DFT results

Compound, Symmetry, Case, Theory, Remark, Result
BiCuSr, P63/mmc, "substitutional Co impurity at the Cu site, 1 in 8", vdW-DF, "doubtful: the moment doesn't fit the electron count, so bands are partly filled on this k-mesh", net spin moment of the cell 1.744 μB; largest spin moment on one atom 1.496 μB
CN, Pnnm, "substitutional Se impurity at the N site, 1 in 32", MN15-L, -, net spin moment of the cell 1 μB; largest spin moment on one atom 0.398 μB
CrCuGeS4, C2/m, "neutral vacancy on the Ge sublattice, 28-atom cell", SCAN+rVV10, "doubtful: the moment doesn't fit the electron count, so bands are partly filled on this k-mesh", net spin moment of the cell 1.028 μB; largest spin moment on one atom 2.698 μB
FeRb2I4, P21, "substitutional Cl impurity at the I site (site 1 of 4), 1 in 16", AK13, -, net spin moment of the cell 16 μB; largest spin moment on one atom 3.552 μB
cubic barium stannate, -, "substitutional Cu impurity at the Sn site, 1 in 7", DFT (PBEsol), -, net spin moment of the cell 1 μB; largest spin moment on one atom 0.454 μB
PdCo3Ti4, R-3m, "neutral vacancy on the Co sublattice (14-fold site), 32-atom cell", DFT (PBEsol), doubtful, net spin moment of the cell 0.000 μB
murdochite-type MnMg6O8, -, "neutral interstitial O, 30-atom cell", DFT (PBEsol), -, net spin moment of the cell 6 μB; largest spin moment on one atom 2.513 μB
Al2In2P3As, Cmm2, "neutral vacancy on the As sublattice, 32-atom cell", DFT (PBEsol), "doubtful: the moment doesn't fit the electron count, so bands are partly filled on this k-mesh", net spin moment of the cell 0.555 μB; largest spin moment on one atom 0.045 μB